First-principles data

Formula	Symmetry	Functional	Result
La2MgPt4Sn3	P-4m2	r2SCAN	mean Bader charge (La) 1.65 e; mean Bader charge (Mg) 1.54 e; mean Bader charge (Pt) -1.52 e; mean Bader charge (Sn) 0.42 e
Cd3(PO4)2	P21/c	r2SCAN	hole mass (at 6° from the normal to the ab plane) 1.2 m_e; hole mass (along b) 1.6 m_e; hole mass (at 6° from a) 3.4 m_e
MgNi3Zn4	P4/mmm	r2SCAN	electrons per atom (filled shells, Ni 3d) 9.1; band centre from the Fermi level (filled shells, Ni 3d) -1.82 eV; electrons per atom (filled shells, Zn 3d) 10; band centre from the Fermi level (filled shells, Zn 3d) -7.63 eV
C4H12Br4CuN2	C2/c	r2SCAN+rVV10	formation energy -0.3 eV per atom